r2SCAN+SOC run on Au2Bi3 (P63/mmc), Ag substituting for Au, 1 in 12 finished: DOS near EF (about ±0.4 eV) = 0.412 states/eV per atom
r2SCAN+SOC run on Nb6WRh (I4/mmm), neutral Nb vacancy (8-fold site), 32-atom cell finished: DOS near EF (about ±0.4 eV) = 0.845 states/eV per atom
r2SCAN run on HfO₄W (Cmmm, No. 65), (100) face, 10.2 Å film finished: average nearest-neighbor distance ⟨dNN⟩ = 1.966 angstrom, z_max − z_min of the slab's atomic positions = 9.478 angstrom, shortest interatomic distance = 1.888 angstrom
PBEsol+DMFT run on rock-salt hafnium nitride, manganese replacing hafnium, 3.7% Mn finished: max. long-lived d moment (PM state) = 4.546 μ_B, maximum short-time (τ = 0) d-shell moment = 4.600 μ_B
r2SCAN run on Co₂PdSi₂ (P4/mbm, No. 127), germanium replacing silicon, 1 in 12 finished: DOS near EF (about ±0.4 eV) = 0.517 states/eV per atom
SevenNet-l3i5 (machine-learned potential) run on Ni₅V (C2/m, No. 12), (110) face, 6.3 Å film finished: surface energy = 2.51 J/m²
HSE06 run on BrH₃O, neutral oxygen vacancy in a sheet, 35-atom cell, from the pure elements finished: formation energy E_f = 4.77 eV
HSE06 run on KNa2Sb (Fm-3m), (110) surface, 8.2 Å film finished: IP = 3.52 eV
r2SCAN+SOC run on Sc10As3Se3 (P-62m), neutral As-on-Sc antisite (5-fold site), 32-atom cell, from the pure elements (remark: doubtful: it includes the strain energy of another functional's geometry) finished: formation energy E_f = -0.26 eV
PBEsol run on In₂NOY₆ (Fm-3m, No. 225) finished: isotropic Poisson ratio (VRH) = 0.219
HISS run on Mg₂MnNi₃ (P6₃/mmc, No. 194), (10-10) face, 12.7 Å film finished: calculated energy band gap = 0.00 eV
PET-OMat-S (machine-learned potential) run on AgCoCu₆ (P4/mmm, No. 123), neutral cobalt-on-silver antisite, 32-atom cell, from the pure elements finished: formation energy E_f = 0.52 eV
HISS+SOC run on AsCa₂PSn₂, thin film exposing the (110) face, about 12 Å thick finished: work function = 4.08 eV
PBEsol run on CmAs, thin film exposing the (001) face, about 12 Å thick, with Er for the outermost Cm finished: work function = 4.25 eV
r2SCAN run on scheelite-type CaMoO4 (I41/a), Er substituting for Ca, 1 in 4 (remark: doubtful: it includes the strain energy of another functional's geometry) finished: ΔE_sub = -1.01 eV
PBEsol run on Ca3Ga2Ge2 (Immm), (010) surface, 6.7 Å film finished: work function = 3.53 eV
r2SCAN run on CaTi2O4 (Cmcm), Cr substituting for Ca, 1 in 6 finished: electron spin polarization in an energy window around EF = -6.66 %, total magnetization of the cell = 2.171 μ_B, largest local magnetic moment (spin contribution) = 2.886 μ_B
r2SCAN run on Y2IrPd3Ga4 (P-4m2) finished: DOS near EF (about ±0.4 eV) = 0.504 states/eV per atom
OFR2 run on Zr6CoIn2 (P-62m) finished: DOS near EF (about ±0.4 eV) = 1.142 states/eV per atom
SCAN run on BaSiTe₃ (P-1, No. 2) (remark: doubtful: it includes the strain energy of another functional's geometry) finished: ΔHf = -0.82 eV per atom
PBEsol+D3 run on Li2O (Pnma), (010) surface, 4.6 Å film finished: E_vac − E_CBM = 1.34 eV
r2SCAN run on GaRh₃ (Pm-3m, No. 221) finished: calculated energy band gap = 0.00 eV
BLYP run on LaSi₃Sr (Cmcm, No. 63), neutral lanthanum-on-strontium antisite, 30-atom cell, from the pure elements (remark: doubtful: it includes the strain energy of another functional's geometry) finished: formation energy E_f = -0.26 eV
HSE06 run on RuCu5 (C2/m), neutral Cu vacancy (next to 12 Cu), 30-atom cell, Ru-rich (remark: doubtful: it includes the strain energy of another functional's geometry) finished: formation energy E_f = 1.04 eV
r2SCAN+rVV10 run on rhombohedral tetracesium lead hexabromide, gallium replacing lead, 1 in 4 finished: total magnetization of the cell = 1 μ_B, largest local magnetic moment (spin contribution) = 0.387 μ_B
optB88-vdW run on Hf3Ti2C5 (Immm) finished: DOS near EF (about ±0.2 eV) = 0.139 states/eV per atom
MACE-MPA-0 (machine-learned potential) run on Cu₆Ir (P-1, No. 2) finished: volume per atom = 12.4 Å3/atom
r2SCAN+D3(BJ) run on Ga₆SSe₃Te₂ (Cm, No. 8), free-standing 2D crystal, 1 layer (remark: doubtful) finished: E_vac − E_CBM = 3.59 eV
rMS-RPBEl run on BiP (bismuth phosphide) (P2/m, No. 10) finished: DOS near EF (about ±0.4 eV) = 0.165 states/eV per atom
r2SCAN+rVV10 run on CoRu₃Si₅W (P4mm, No. 99), (110) face, 8.2 Å film finished: calculated energy band gap = 0.00 eV
r2SCAN run on As₂CuGa₃Te₂ (P-4m2, No. 115) finished: volume per atom = 25.0 Å3/atom
MACE-MPA-0 (machine-learned potential) run on Hg₄Se₂Te₃Zn (Cm, No. 8) finished: ΔHf = -0.26 eV per atom